Calculated properties

- (001) orthorhombic Ta3Mo surface (Pmma, #51), 9.2 Å thick film: PET-OMAD-S (machine-learned potential) E_surf 2.60 J/m²
- TbTl3 (Pm-3m), (111) surface, 5.4 Å film: DFT (r2SCAN) (remark: not the ground state) E_surf 0.59 J/m²
- (0001) hexagonal VRh3 surface (P63/mmc, #194), 8.5 Å thick film: DFT (r2SCAN) E_surf 2.52 J/m²
- (110) tetragonal La4AgAl surface (P4/mmm, #123), 5.4 Å thick film: DFT-PBEsol E_surf 0.83 J/m²
- (100) orthorhombic CsCaBr3 surface (Cmcm, #63), 4.3 Å thick film: PET-MAD-S 1.6+D3(BJ) (machine-learned potential) E_surf 0.32 J/m²
- (101) tetragonal Zr4NiBi2 surface (I4/mcm, #140), 6.9 Å thick film: hybrid DFT (HSE06) (remark: doubtful: it includes the strain energy of another functional's geometry) E_surf 1.45 J/m²
- (110) tetragonal Pt3Au surface (P4/mmm, #123), 5.9 Å thick film: PET-OMat-S (machine-learned potential) E_surf 1.61 J/m²
- (001) orthorhombic BiInS3 surface (Pnma, #62), 6.5 Å thick film: PET-MAD-S 1.6 (machine-learned potential) E_surf 0.15 J/m²
- (11-20) rhombohedral Ru2Ir2CuAl3 surface (R-3m, #166), 8.4 Å thick film: DFT (r2SCAN) E_surf 2.41 J/m²
- (100) tetragonal Sc2PdCu2 surface (P4/mbm, #127), 13.7 Å thick film: DFT-PBEsol E_surf 1.47 J/m²
- (100) tetragonal Sr2NiO3Cl surface (P4/nmm, #129), 7.6 Å thick film: r2SCAN+rVV10 (remark: doubtful: it includes the strain energy of another functional's geometry) E_surf 1.02 J/m²
- (010) monoclinic Sc3Co2Si4 surface (C2/m, #12), 7.8 Å thick film: DFT-PBEsol E_surf 2.10 J/m²
- (100) tetragonal Mg3Ru surface (I4/mmm, #139), 8.2 Å thick film: HISS (remark: doubtful: it includes the strain energy of another functional's geometry) E_surf 1.00 J/m²
- TaMo (P4mm), (110) surface, 9.0 Å film: PET-MAD-S 1.6 (machine-learned potential) E_surf 2.90 J/m²
- (100) tetragonal ordered In0.8Ga0.2P surface (I-4, #82), 9.1 Å thick film: r2SCAN+D3(BJ)-ATM (remark: doubtful: it includes the strain energy of another functional's geometry) E_surf 1.16 J/m²
- (010) monoclinic Ag2Te2S surface (C2/m, #12), 8.5 Å thick film: DFT (r2SCAN) E_surf 0.32 J/m²
- (100) tetragonal SrCuNiP2 surface (I-4m2, #119), 6.0 Å thick film: DFT (LDA) (remark: doubtful: it includes the strain energy of another functional's geometry) E_surf 1.29 J/m²
- (110) tetragonal Ta5Rh4Pt surface (P4/mmm, #123), 4.0 Å thick film: hybrid DFT (HSE06) (remark: doubtful: it includes the strain energy of another functional's geometry) E_surf 2.66 J/m²
- (100) monoclinic LaHfNbN3 surface (P21/m, #11), 16.7 Å thick film: SevenNet-l3i5 (machine-learned potential) E_surf 1.65 J/m²
- (001) monoclinic BeP2 surface (C2/c, #15), 3.7 Å thick film: HISS E_surf 1.57 J/m²
- (001) tetragonal ScRu4Sn6 surface (I-42m, #121), 14.6 Å thick film: DFT (r2SCAN) E_surf 1.55 J/m²
- (110) tetragonal Y4ScAu5 surface (P4/mmm, #123), 9.9 Å thick film: HISS (remark: doubtful: it includes the strain energy of another functional's geometry) E_surf 1.11 J/m²
- Ti2CoAl (R3m), (11-20) surface, 4.3 Å film: EAM (force field) E_surf 1.52 J/m²
- (010) orthorhombic FrLi2As surface (Pmmn, #59), 7.0 Å thick film: PET-MAD-S 1.6 (machine-learned potential) E_surf 0.39 J/m²
- (101) tetragonal SnTe3 surface (P4/nmm, #129), 8.3 Å thick film: DFT-PBEsol E_surf 0.34 J/m²
- (110) tetragonal TaCuZn2 surface (P4/mmm, #123), 3.9 Å thick film: MACE-MPA-0 (machine-learned potential) E_surf 1.49 J/m²
- (11-20) rhombohedral Ta2NbWC3 surface (R3m, #160), 6.2 Å thick film: optPBE-vdW (remark: doubtful: it includes the strain energy of another functional's geometry) E_surf 3.25 J/m²
- (100) tetragonal YMn2B2 surface (I4/mmm, #139), 6.9 Å thick film: DFT-PBEsol E_surf 2.65 J/m²
- Ag3TeSe4 (Pmn21), (010) surface, 14.5 Å film: hybrid DFT (HSE06) (remark: doubtful: it includes the strain energy of another functional's geometry) E_surf 0.09 J/m²
- (110) tetragonal WMoGe2Si2 surface (P4/mmm, #123), 9.2 Å thick film: DFT (r2SCAN) E_surf 2.08 J/m²
- (010) monoclinic ordered Sn0.2Ge0.8Te surface (Cm, #8), 6.3 Å thick film: r2SCAN+rVV10 (remark: doubtful: it includes the strain energy of another functional's geometry) E_surf 0.49 J/m²
- (010) monoclinic ordered PbS0.75Se0.25 surface (P21/m, #11), 6.3 Å thick film: MACE-MPA-0 (machine-learned potential) E_surf 0.39 J/m²